BEEF-vdW against the same structure relaxed again gives hexagonal NbZrC2 (space group P63/mmc) (compare: structure) an energy above the lower-energy structure in the trial report (BEEF-vdW) of 58 meV atom⁻¹. r2SCAN+U predicts that orthorhombic Co2Ge3SbO12 (space group Cmm2) has an E_form of -1.57 eV/atom. PBEsol gives the (10-11) surface of CuTaO3 (space group R-3c) a surface energy per unit area of 0.81 J/m2. HSE06 gives tetragonal TaGaF6 (space group P42/mcm) a calculated energy band gap of 4.92 eV. r2SCAN predicts that cubic Ni2V3Si (space group Fd-3m) has a density ρ of 6.64 g/cc, an energy above the convex hull of competing phases of 67 meV atom⁻¹, a cohesive energy E_c of 5.02 eV/atom and a D(E_F) of 0.61 per eV per atom. r2SCAN+rVV10 gives tetragonal Mg5Tl2Te8 (space group I-4m2) a total magnetic moment per atom of 0.00 μ_B/atom. r2SCAN predicts that cubic CuPdMg2 (space group Fm-3m) has a volume of 15.5 Å3/atom. r2SCAN predicts that a (0001) slab of hexagonal Fe4TaSc (space group P-6m2) has a surface energy per unit area of 2.33 J/m2. r2SCAN predicts that trigonal ordered Cd0.5Zn0.5Se0.5S0.5 (space group P3m1) has an E_form of -0.83 eV/atom. HSE06+D3 gives CsAg (space group Cmcm) a volume of 41.5 Å3/atom. HSE06 predicts that CaSmAlSiO6 (space group R3) (remark: 4f levels left out) has a calculated energy band gap of 6.45 eV. HSEsol predicts that LiSrCuGeSe4 (space group I-4) has an E_form of -1.05 eV/atom. r2SCAN+rVV10 predicts that monoclinic In2Sc3KSe6 (space group C2/m) has an E_form of -1.54 eV/atom. r2SCAN+rVV10 gives N3SO2F (space group Cc) a volume of 13.6 Å3/atom. HSE06 predicts that monoclinic Si4O7Te (space group Cm) has a calculated minimum direct band gap of 4.61 eV. RPBE gives the (001) surface of V8GeSi9As6 (space group P4mm) (slab: large) a RPBE adsorption energy of H of -0.12 eV, a RPBE adsorption energy of S of -0.96 eV and a difference in energy of adsorption (H minus S) at the GGA-RPBE level of 0.84 eV. HSE06 predicts that orthorhombic SnGe2S3 (space group Pnma) has a calculated minimum direct band gap of 1.52 eV and a calculated E_g (with SOC) of 1.17 eV. r2SCAN gives tetragonal CoSrSi (space group P4/nmm) a density ρ of 4.23 g/cc, an energy above the convex hull of competing phases of -16 meV atom⁻¹, a cohesive energy E_c of 4.15 eV/atom and a D(E_F) of 0.48 per eV per atom. r2SCAN gives TiWBi (space group P4/nmm) an E_form of -0.07 eV/atom. r2SCAN gives cubic AlSc3 (space group Pm-3m) an E_form of -0.26 eV/atom. r2SCAN gives cubic Ga2Pd (space group Im-3m) a density ρ of 8.23 g/cc, an energy above the convex hull of competing phases of 63 meV atom⁻¹, a cohesive energy E_c of 3.65 eV/atom and a D(E_F) of 0.26 per eV per atom. r2SCAN predicts that tetragonal CrCoMgO4 (space group P4122) has an E_form of -2.17 eV/atom. r2SCAN gives tetragonal PbSi9O20 (space group I-4) a total magnetic moment per atom of 0.00 μ_B/atom. HSE06 predicts that triclinic Cu3Tb7Te12 (space group P1) (remark: 4f levels left out) has a calculated energy band gap of 0.92 eV.